At the SCAN+rVV10 level, Fe2 Te1 in C2/m, #12 (remark: doubtful: it includes the strain energy of another functional's geometry) shows a formation energy of 0.03 eV per atom.
According to hybrid DFT (HSE06), Cr3 Mo5 in Im-3m, #229 (remark: doubtful: it includes the strain energy of another functional's geometry) has a formation energy of 0.45 eV per atom.
At the RPA@r2SCAN level, Mg1 N2 Zr1 in I4<sub>1</sub>/amd, #141 (remark: doubtful: it includes the strain energy of another functional's geometry) shows a formation energy of -1.53 eV per atom.
According to DFT (r2SCAN), V2AuAl in I4/mmm has a formation energy of -0.30 eV per atom.
At the rev-vdW-DF2 level, W2VSe6 in Cm shows a formation energy of -0.59 eV per atom.
At the DFT (r2SCAN) level, In2 Rh1 in I4/mcm, #140 shows a formation energy of -0.41 eV per atom.
At the WC level, Ba2 Ca1 O6 Ta1 in C2/m, #12 (remark: doubtful: it includes the strain energy of another functional's geometry) shows a formation energy of -3.11 eV per atom.
At the hybrid DFT (HSE06) level, Ge2 Nb1 Si4 W2 in Fmm2, #42 shows a formation energy of -0.28 eV per atom.
At the SCAN level, Fe7 Ge1 in I4/mmm, #139 (remark: doubtful: it includes the strain energy of another functional's geometry) shows a formation energy of -0.04 eV per atom.
At the PET-OMAD-S (machine-learned potential) level, Ta2Nb2VN5 in P-6m2 shows a formation energy of -1.33 eV per atom.
According to DFT (LDA), In1 Mg1 Zr1 in P4/nmm, #129 has a formation energy of -0.17 eV per atom.
According to vdW-DF2, Ba1 Fe1 La1 Nb1 O6 in I-4, #82 (remark: doubtful: it includes the strain energy of another functional's geometry) has a formation energy of -3.00 eV per atom.
According to PBEsol+D3(BJ), Cd3 Pb1 S4 in Cm, #8 (remark: doubtful: it includes the strain energy of another functional's geometry) has a formation energy of -0.57 eV per atom.
At the DFT (PBEsol) level, Co3 Fe3 Mn1 in Fmm2, #42 shows a formation energy of 0.05 eV per atom.
According to DFT (PBEsol), Cr3 Ge1 P1 in Cmcm, #63 has a formation energy of -0.07 eV per atom.
At the DFT (r2SCAN) level, Rb2GeBr3Cl2I in Cm (remark: doubtful: it includes the strain energy of another functional's geometry) shows a formation energy of -1.39 eV per atom.
At the DFT (r2SCAN) level, Ba4Pb3O10 in I4/mmm shows a formation energy of -2.07 eV per atom.
According to PET-MAD-S 1.6+D3(BJ) (machine-learned potential), C<sub>2</sub>H<sub>12</sub>Al<sub>2</sub>N<sub>2</sub> in P2<sub>1</sub>/c, #14 has a formation energy of -0.14 eV per atom.
At the DFT (PBEsol) level, Li2SnGeS4 in Cm shows a formation energy of -0.80 eV per atom.
According to PET-OMat-S (machine-learned potential), Cu4 In1 Zn1 in F-43m, #216 has a formation energy of 0.00 eV per atom.
According to DFT (PBEsol), Fe1 Mn1 S3 in P2<sub>1</sub>/m, #11 has a formation energy of -0.58 eV per atom.
At the DFT (LDA) level, Sr2CoNbO6 in Fm-3m (remark: doubtful: it includes the strain energy of another functional's geometry) shows a formation energy of -2.95 eV per atom.
According to DFT (LDA), Pt1 Se8 Sn2 V1 in P-3m1, #164 (remark: doubtful: it includes the strain energy of another functional's geometry) has a formation energy of -0.38 eV per atom.
At the PET-OMat-S (machine-learned potential) level, Ga2 Ge1 Ir4 Mg4 Si1 in I4mm, #107 shows a formation energy of -0.48 eV per atom.